{"compound": "C26H28N6", "space_group": "P-1", "method": "r²SCAN+rVV10", "stiffness matrix element C11 [GPa]": 26.6, "stiffness matrix element C12 [GPa]": 4.2, "stiffness matrix element C13 [GPa]": 4.9, "stiffness matrix element C22 [GPa]": 20.0, "stiffness matrix element C23 [GPa]": 12.8, "stiffness matrix element C33 [GPa]": 18.6}
{"compound": "Mg5Sb", "space_group": "Cmmm", "method": "DFT-r2SCAN", "stiffness matrix element C44 [GPa]": 22.3, "stiffness matrix element C55 [GPa]": 33.4, "stiffness matrix element C66 [GPa]": 17.8}
{"compound": "Ba2MnZrS5", "space_group": "Cmc21", "method": "r²SCAN+rVV10", "stiffness matrix element C44 [GPa]": 22.9, "stiffness matrix element C55 [GPa]": 34.4, "stiffness matrix element C66 [GPa]": 32.7}
{"compound": "BaSrMgSbP", "space_group": "Cmc2_1", "method": "r²SCAN+rVV10", "stiffness matrix element C44 [GPa]": 16.6, "stiffness matrix element C55 [GPa]": 33.5, "stiffness matrix element C66 [GPa]": 34.5}
{"compound": "ScPtAlSi", "space_group": "C2/m", "method": "DFT-r2SCAN", "stiffness matrix element C11 [GPa]": 270, "stiffness matrix element C12 [GPa]": 90.2, "stiffness matrix element C13 [GPa]": 81.9, "stiffness matrix element C22 [GPa]": 257, "stiffness matrix element C23 [GPa]": 119, "stiffness matrix element C33 [GPa]": 200}
{"compound": "B3N3H3F3", "space_group": "R-3c", "method": "r²SCAN+rVV10", "stiffness matrix element C11 [GPa]": 40.2, "stiffness matrix element C12 [GPa]": 17.8, "stiffness matrix element C13 [GPa]": 9.7, "stiffness matrix element C33 [GPa]": 19.4, "stiffness matrix element C44 [GPa]": 5.1, "stiffness matrix element C14 [GPa]": -2.0}
{"compound": "Y3Ni", "space_group": "Pnma", "method": "DFT-r2SCAN", "stiffness matrix element C11 [GPa]": 91.6, "stiffness matrix element C12 [GPa]": 34.9, "stiffness matrix element C13 [GPa]": 34.0, "stiffness matrix element C22 [GPa]": 69.4, "stiffness matrix element C23 [GPa]": 43.9, "stiffness matrix element C33 [GPa]": 80.8}
{"compound": "HfRuSn", "space_group": "P-62m", "method": "DFT-r2SCAN", "stiffness matrix element C11 [GPa]": 258, "stiffness matrix element C12 [GPa]": 186, "stiffness matrix element C13 [GPa]": 106, "stiffness matrix element C33 [GPa]": 248, "stiffness matrix element C44 [GPa]": 91.6}
{"compound": "LaYRhGe", "space_group": "Amm2", "method": "DFT-r2SCAN", "stiffness matrix element C44 [GPa]": 35.5, "stiffness matrix element C55 [GPa]": 41.0, "stiffness matrix element C66 [GPa]": 40.5}
{"compound": "La9In4", "space_group": "I4/m", "method": "DFT-r2SCAN", "stiffness matrix element C16 [GPa]": -2.1}
{"compound": "Mg3PtAl3Si2", "space_group": "P-62m", "method": "DFT-r2SCAN", "stiffness matrix element C11 [GPa]": 165, "stiffness matrix element C12 [GPa]": 54.9, "stiffness matrix element C13 [GPa]": 63.4, "stiffness matrix element C33 [GPa]": 154, "stiffness matrix element C44 [GPa]": 51.9}
{"compound": "Y2CuGe4O12", "space_group": "P-1", "method": "DFT-r2SCAN", "stiffness matrix element C44 [GPa]": 44.3, "stiffness matrix element C55 [GPa]": 55.5, "stiffness matrix element C66 [GPa]": 47.9, "stiffness matrix element C14 [GPa]": -10.2, "stiffness matrix element C15 [GPa]": -2.4, "stiffness matrix element C16 [GPa]": -13.4}
{"compound": "V4W2Al3", "space_group": "P-1", "method": "DFT-r2SCAN", "stiffness matrix element C45 [GPa]": 22.1, "stiffness matrix element C46 [GPa]": 33.5, "stiffness matrix element C56 [GPa]": 6.0}
{"compound": "LaRhTeO6", "space_group": "P-31c", "method": "DFT-r2SCAN", "stiffness matrix element C11 [GPa]": 253, "stiffness matrix element C12 [GPa]": 143, "stiffness matrix element C13 [GPa]": 104, "stiffness matrix element C33 [GPa]": 176, "stiffness matrix element C44 [GPa]": 60.0, "stiffness matrix element C15 [GPa]": 19.8}
{"compound": "AuScSnS3", "space_group": "Pnma", "method": "DFT-r2SCAN", "stiffness matrix element C11 [GPa]": 71.9, "stiffness matrix element C12 [GPa]": 35.3, "stiffness matrix element C13 [GPa]": 30.1, "stiffness matrix element C22 [GPa]": 88.0, "stiffness matrix element C23 [GPa]": 28.9, "stiffness matrix element C33 [GPa]": 146}
{"compound": "MgSb4Se7", "space_group": "C2/m", "method": "r²SCAN+rVV10", "stiffness matrix element C11 [GPa]": 62.0, "stiffness matrix element C12 [GPa]": 29.4, "stiffness matrix element C13 [GPa]": 14.4, "stiffness matrix element C22 [GPa]": 90.4, "stiffness matrix element C23 [GPa]": 14.6, "stiffness matrix element C33 [GPa]": 38.6}
{"compound": "Ta2W2O11", "space_group": "R-3m", "method": "r²SCAN+rVV10", "stiffness matrix element C11 [GPa]": 164, "stiffness matrix element C12 [GPa]": 85.3, "stiffness matrix element C13 [GPa]": 34.7, "stiffness matrix element C33 [GPa]": 43.6, "stiffness matrix element C44 [GPa]": 19.5, "stiffness matrix element C14 [GPa]": -8.1}
{"compound": "C20H12CuN2O4", "space_group": "C2/c", "method": "r²SCAN+rVV10", "stiffness matrix element C44 [GPa]": 1.7, "stiffness matrix element C55 [GPa]": 1.6, "stiffness matrix element C66 [GPa]": 28.3, "stiffness matrix element C15 [GPa]": -1.7, "stiffness matrix element C25 [GPa]": -1.5, "stiffness matrix element C35 [GPa]": -1.2}
{"compound": "Ca2Au4Zn5", "space_group": "Fmmm", "method": "DFT-r2SCAN", "stiffness matrix element C44 [GPa]": 23.9, "stiffness matrix element C55 [GPa]": 36.4, "stiffness matrix element C66 [GPa]": 31.2}
{"compound": "Y4SnPTe2", "space_group": "P2/m", "method": "r²SCAN+rVV10", "stiffness matrix element C46 [GPa]": 19.8}
{"compound": "ordered AgSn0.5Ge0.5Te2", "space_group": "Fmm2", "method": "r²SCAN+rVV10", "stiffness matrix element C44 [GPa]": 12.5, "stiffness matrix element C66 [GPa]": 9.8}
{"compound": "Hf2Cu4ZnAl", "space_group": "P-3m1", "method": "DFT-r2SCAN", "stiffness matrix element C11 [GPa]": 242, "stiffness matrix element C12 [GPa]": 102, "stiffness matrix element C13 [GPa]": 85.4, "stiffness matrix element C33 [GPa]": 265, "stiffness matrix element C44 [GPa]": 64.8, "stiffness matrix element C14 [GPa]": 0.9}
{"compound": "MnTiF6·6H2O", "space_group": "R-3", "method": "r²SCAN+U+rVV10", "stiffness matrix element C15 [GPa]": -0.4}
{"compound": "Ba8PdBi5", "space_group": "I-4", "method": "r²SCAN+rVV10", "stiffness matrix element C11 [GPa]": 56.8, "stiffness matrix element C12 [GPa]": 14.4, "stiffness matrix element C13 [GPa]": 13.4, "stiffness matrix element C33 [GPa]": 49.4, "stiffness matrix element C44 [GPa]": 7.9, "stiffness matrix element C66 [GPa]": 12.8}
{"compound": "Mg2NiPdGa4", "space_group": "Amm2", "method": "DFT-r2SCAN", "stiffness matrix element C44 [GPa]": 37.8, "stiffness matrix element C55 [GPa]": 39.4, "stiffness matrix element C66 [GPa]": 55.4}
{"compound": "Sr3Mo2N6", "space_group": "Imm2", "method": "DFT-r2SCAN", "stiffness matrix element C44 [GPa]": 57.4, "stiffness matrix element C55 [GPa]": 68.8, "stiffness matrix element C66 [GPa]": 25.1}
{"compound": "ScMgGaAl", "space_group": "Pmmm", "method": "DFT-r2SCAN", "stiffness matrix element C11 [GPa]": 154, "stiffness matrix element C12 [GPa]": 48.1, "stiffness matrix element C13 [GPa]": 41.6, "stiffness matrix element C22 [GPa]": 148, "stiffness matrix element C23 [GPa]": 22.7, "stiffness matrix element C33 [GPa]": 150}
{"compound": "ZrTeSe4", "space_group": "P2/m", "method": "r²SCAN+rVV10", "stiffness matrix element C44 [GPa]": 39.4, "stiffness matrix element C55 [GPa]": 11.2, "stiffness matrix element C66 [GPa]": 9.8, "stiffness matrix element C15 [GPa]": -0.2, "stiffness matrix element C25 [GPa]": -4.8, "stiffness matrix element C35 [GPa]": 4.1}
{"compound": "BaNb(BO3)2", "space_group": "R-3", "method": "DFT-r2SCAN", "stiffness matrix element C15 [GPa]": -12.1}
{"compound": "MgRu2O8", "space_group": "P1", "method": "r²SCAN+rVV10", "stiffness matrix element C11 [GPa]": 39.4, "stiffness matrix element C12 [GPa]": 19.0, "stiffness matrix element C13 [GPa]": 3.3, "stiffness matrix element C22 [GPa]": 47.9, "stiffness matrix element C23 [GPa]": 5.9, "stiffness matrix element C33 [GPa]": 24.4}
{"compound": "Heusler Pd2MnSb", "method": "DFT-r2SCAN", "stiffness matrix element C11 [GPa]": 134, "stiffness matrix element C12 [GPa]": 132, "stiffness matrix element C44 [GPa]": 54.2}
{"compound": "Ag2MnGeTe4", "space_group": "Pmn21", "method": "r²SCAN+rVV10", "stiffness matrix element C11 [GPa]": 62.2, "stiffness matrix element C12 [GPa]": 35.0, "stiffness matrix element C13 [GPa]": 30.2, "stiffness matrix element C22 [GPa]": 61.9, "stiffness matrix element C23 [GPa]": 34.6, "stiffness matrix element C33 [GPa]": 76.2}